{"compound": "SnSb2Te4", "system": "sheet, +1.5% biaxial strain in its plane", "method": "HSE06@PBE", "CBM depth below vacuum [eV]": 4.4}
{"compound": "GeSb2S4", "system": "two-dimensional (2D) nanosheet, in-plane uniaxial ε = +2.4%, ⊥ shortest lattice translation", "method": "rev-vdW-DF2", "remark": "doubtful", "workfunction [eV]": 5.3}